DFT results

1. Ca2SnGeF8 (P4mm): PBE0@PBE calculated E_g^dir 5.564 eV
2. PbHfBa2O6 (P4/mmm, No. 123), ε_biax = +0.75% in the (001) plane: GGA-PBEsol mean atomic volume 15.1 A^3/atom
3. Cu2MnGeS4 (Pmn21), +4.5% shear strain between [001] and [100]: GGA-PBE (remark: doubtful: the gap is so narrow that the bands may be inverted) electron effective mass 1.41 m_e
4. Hf2LuCsO6 (Amm2, No. 38), at 1.5 GPa: r²SCAN lattice constant a 8.180 Å, cell parameter along the b axis 5.772 Å, unit cell dimension c 5.934 Å, density 9.019 g/cm³, ⟨d_NN⟩ 2.135 Å, average nearest-neighbor distance at the 4-coordinate Hf site 2.042 Å
5. Zn2SSe (P3m1), -1.6% biaxial strain in the (0001) plane: LDA hole effective mass (harmonic mean over directions) 0.335 m_e
6. KH (Fm-3m, No. 225): GGA-PBEsol relative permittivity ε_r (electronic contribution, averaged over directions) 2.853, n_∞ (orientational average) 1.689, optical anisotropy Δn (n_e − n_o) 0.000 [lab value: refractive index = 1.453 (cubic, at 589 nm)]
7. GaAlBN3 (P3m1): LAK electron effective mass 0.36 m_e
8. Ga2S2Se (P-3m1, No. 164): GGA-PBEsol D(E) averaged from about 0.2 eV below to about 0.2 eV above E_F 0.385 states/eV per atom